[HSE06] CuNi₂Ti [#123], (110) slab, 6.4 Å thin film: average DOS within approximately ±0.2 eV of the Fermi level = 0.363 states/eV per atom
[PBEsol] Al₈Cu₄Dy [#12]: average DOS within approximately ±0.4 eV of the Fermi level = 0.595 states/eV per atom, spin polarization near the Fermi level = -57.98 %, largest single-site spin moment (m_max) = 4.565 μ_B
[HSE06] La2NSeF [C2/m], (110) surface, 11.4 Å film: conduction band minimum below the vacuum level = 2.14 eV
[LDA] HgCa₂I₄ [#166]: me* = 0.83 m_e
[GAM] Hf3TiN4 [C2/m]: average DOS within approximately ±0.4 eV of the Fermi level = 0.374 states/eV per atom
[HSE06] NiSe, (110) film, about 9 Å thick, with S for the outermost Se: vacuum work function = 5.04 eV
[BEEF-vdW] InAu₂Hf₂ [#136], Pb incorporated on the In sublattice (Pb_In), substitution level 1/8: average DOS within approximately ±0.4 eV of the Fermi level = 0.586 states/eV per atom
[HSE06] NbAuS₃ [#63], neutral Au vacancy (V_Au), supercell size: 30 atoms, reference: pure elements (remark: doubtful: it includes the strain energy of another functional's geometry): formation energy = 0.67 eV
[r2SCAN+D3(BJ)-ATM] Sn₄Ti₇ [#166], (101̄1) slab, 14.3 Å thin film: average DOS within approximately ±0.2 eV of the Fermi level = 0.965 states/eV per atom
[PBEsol] Zn₃HgCdTe₅ [#8], (010) slab, 8.8 Å thin film: conduction band minimum below the vacuum level = 3.73 eV
[HISS] W₃Nb₅ [#65]: computed energy gap = 0.00 eV
[HLE17] TlHClBr [#8]: me* = 0.75 m_e
[r²SCAN] AlCo₂Ti₂ [#127], (100) slab, 10.1 Å thin film: average DOS within approximately ±0.2 eV of the Fermi level = 0.664 states/eV per atom
[GAM] Al₂InNi₃ [#123], (110) slab, 4.1 Å thin film (remark: doubtful: it includes the strain energy of another functional's geometry): surface formation energy = 1.78 J/m^2
[r²SCAN] ZnSr₂Ba₂ [#139]: average DOS within approximately ±0.2 eV of the Fermi level = 1.160 states/eV per atom
[PBEsol] platinum dibismuthide [#58]: lowest ω_opt(Γ) (< 0 if imaginary) = 51.69 cm⁻¹
[HSE06] AlWO₄ [#65], (100) slab, 6.3 Å thin film: computed energy gap = 0.00 eV
[HSE06] SrCa3Ge2 [Pmc21], (110) surface, 8.5 Å film: conduction band minimum below the vacuum level = 2.14 eV
[HSE06] Al₃Co₂Ru [#123], (110) slab, 8.2 Å thin film (remark: doubtful: it includes the strain energy of another functional's geometry): surface formation energy = 2.51 J/m^2
[r2SCAN+SOC] Al₃AuRh₂Zr₃ [#189] (remark: doubtful: it includes the strain energy of another functional's geometry): formation energy = -0.85 eV per atom
[TASK] H2InAsO5 [P-1], Pb substituting for In, 1 in 4: computed widest gap in the density of states around EF = 2.733 eV, computed highest occupied to lowest unoccupied eigenvalue gap = 0.000 eV
[r²SCAN] SnAg₆Sb [#187]: average DOS within approximately ±0.4 eV of the Fermi level = 0.259 states/eV per atom
[MS1] In₂PdZr [#63], (010) slab, 10.4 Å thin film (remark: doubtful: it includes the strain energy of another functional's geometry): surface formation energy = 1.17 J/m^2
[PBEsol] Co₂Cu₂Lu₂As₃P [#5]: average DOS within approximately ±0.4 eV of the Fermi level = 0.421 states/eV per atom
[r²SCAN] AgZnGaSe3 [Cm], (010) surface, 6.0 Å film: valence band maximum below the vacuum level = 5.85 eV
[PBEsol] NaKPH [#156], (112̄0) slab, 14.9 Å thin film: valence band maximum below the vacuum level = 2.84 eV
[r²SCAN] NiRu₂Nb [#123], vanadium incorporated on the Nb sublattice, substitution level 1/8: lattice parameter a = 3.828 Å, lattice parameter c = 3.702 Å, average of the 12 shortest interatomic distances from the doping site = 2.629 Å, relative change in mean atomic volume = -0.961 %
[v2-sregTM] AuPt₂Fe [#123], (110) slab, 7.8 Å thin film: vacuum work function = 5.15 eV
[PBEsol] Pd₅La₂Ge₂ [#123], neutral Pd vacancy (V_Pd) (12-fold site), 36 atoms/cell: average DOS within approximately ±0.4 eV of the Fermi level = 0.470 states/eV per atom
[r²SCAN] tetragonal diiron boride, Sb incorporated on the Fe sublattice (Sb_Fe), substitution level 1/16: average DOS within approximately ±0.4 eV of the Fermi level = 0.502 states/eV per atom, spin polarization near the Fermi level = -42.35 %, total spin magnetic moment of the cell = 33.03 μ_B, largest single-site spin moment (m_max) = 2.577 μ_B
[DSH] baddeleyite-type TaNO: computed widest gap in the density of states around EF = 3.442 eV, computed highest occupied to lowest unoccupied eigenvalue gap = 3.442 eV; vs measured: band gap = 2.4 eV
[HSE12s] Mg2C3 [Pnnm], (100) surface, 7.9 Å film: conduction band minimum below the vacuum level = 3.60 eV